Crystal & Space group & System & Functional & Volume [Å³/atom] \\
\hline
ScAlN2 & R3m & at 4 GPa & DFT-r2SCAN & 12.2 \\